Computed values

Formula & Case & Method & Remark & Mean adsorption energy per atom relative to free atoms (positive = exothermic) [eV] \\
\hline
cluster of 2 Fe atoms on a MoTe₂ monolayer & most stable cluster geometry obtained, surface reaction not included & HSE06+D3(BJ)//r²SCAN+rVV10 & the same calculation in r2SCAN+rVV10 missed its lab check; an atom lies within the surface; rests on an intact structure that is metastable against reacting with the surface & 1.72 \\